Formula, Space group, System, Functional, Remark, Result
Li4CdP2, R-3m, "(11-20) surface, 4.4 Å film", HSE06@PBE, -, theoretical electronic band gap 2.00 eV
rutile MnF2, -, "(001)-oriented surface, film thickness 8.3 Å", PBEsol+U, not the ground state, magnetic moment per atom 1.67 μB per atom
B2 MgSc, Pm-3m, "neutral Sc-on-Mg antisite, 32-atom cell, Mg-rich", PET-MAD-S 1.6 (machine-learned potential), -, defect formation enthalpy ΔHf 0.63 eV
monoclinic Zn4TeSSe2, #8, -, PBEsol, -, mean atomic volume 22.9 Å^3/atom
monoclinic Ru4PdNi3Si4, #6, "neutral Ru vacancy (site 1 of 4), 24-atom cell, μi = μi(pure element)", SevenNet-0 (machine-learned potential), -, defect formation enthalpy ΔHf 0.61 eV
monoclinic WMoO4, #8, "sheet, 2L", r²SCAN, -, electron affinity 5.64 eV
In3AlP3As, R3m, "neutral Al vacancy, 32-atom cell, from the pure elements", WC, doubtful: it includes the strain energy of another functional's geometry, defect formation enthalpy ΔHf 4.82 eV
marcasite-type RuSb2, Pnnm, "(100) surface, 6.0 Å film", HSEsol, "doubtful: the step to a band edge, which was taken from another method's bands, may not hold here", work function φ 4.75 eV
rhombohedral InAlSe3, #161, -, PW91, doubtful: the gap is so narrow that the bands may be inverted, effective mass of electrons 0.05 m_0
trigonal Ti3CN2, #164, "Hf substitutional on Ti (next to 3 C and 3 N), 8.33% Hf substitution", PBE, -, DOS near EF (about ±0.4 eV) 0.371 states/eV per atom
tetragonal NbTiO4, #119, "(100)-oriented surface, film thickness 7.9 Å", optB86b-vdW+U, doubtful, DOS near EF (about ±0.2 eV) 0.208 states/eV per atom
TiMnIr2Br12, C2, -, HSE06, -, magnetic moment per atom 0.31 μB per atom